DFT results

crystal & space group & system & method & result & experimental value \\
\hline
rock-salt lead sulfide & - & shear strain of +4.5% between the [110] and [001] directions & r2SCAN+rVV10 & lowest optical phonon at the zone centre (negative if imaginary) 37.26 cm⁻¹ & - \\
Ga$_{2}$Al$_{3}$As$_{3}$Sb$_{2}$ & No. 44 & - & r2SCAN+D4 & calculated smallest direct gap 1.126 eV & - \\
K$_{4}$SiGeP$_{4}$ & No. 23 & +2% [001] uniaxial strain & DFT (PBEsol) & static dielectric constant 10.8 & - \\
cotunnite hafnium oxide & No. 62 & uniaxial [010] strain of -3%, laterally clamped & HSE06+BSE & refractive index at 589 nm with excitons 2.344 & unstrained HfO2 (phase not stated): refractive index = 2.122 (at 589 nm) \\
ZrSnS4 & I-4 & - & DFT (PBEsol) & mean electron effective mass 0.67 electron masses & - \\
ZnCdSn$_{2}$P$_{2}$As$_{2}$ & No. 5 & +1% [001] uniaxial strain & PET-MAD-S 1.6 (machine-learned potential) & volume 25.5 Å³ per atom & - \\
In$_{4}$AlAs$_{2}$Sb$_{3}$ & No. 44 & - & PET-OMAD-S (machine-learned potential) & volume 30.8 Å³ per atom & - \\
AgBiOTe & No. 129 & - & hybrid DFT (HSE06) & formation energy -0.56 eV per atom & - \\
LaAlS$_{2}$ & No. 6 & - & BEEF-vdW & volume 22.7 Å³ per atom & - \\
FrAu2CuSe2 & C2/m & - & hybrid DFT (HSE06) & calculated band gap 2.15 eV & - \\
MgCd$_{2}$Hg$_{2}$O$_{5}$ & No. 1 & - & DFT-LDA & formation energy -1.11 eV per atom & - \\
PbCaO$_{2}$ & No. 62 & under an applied pressure of 8 GPa & DD-r2SCANH & calculated band gap 3.46 eV & - \\
gallium nitride & No. 194 & - & RPA@r2SCAN & energy relative to the wurtzite structure 622.8 meV/atom & - \\
niobium diphosphide & No. 12 & +2.4% [010] uniaxial strain & r2SCAN+rVV10 & volume 16.2 Å³ per atom & - \\
Zr$_{2}$VIn & No. 123 & - & PET-OMat-S (machine-learned potential) & bulk modulus 92 GPa & - \\
BeCd$_{3}$SeTe$_{3}$ & No. 160 & - & SevenNet-0 (machine-learned potential) & shear modulus (Hill average) 8.02 GPa; Young's modulus (Hill average) 22.56 GPa; elastic constant C11 45.81 GPa; elastic constant C12 36.78 GPa; elastic constant C13 30.44 GPa; elastic constant C33 79.13 GPa & - \\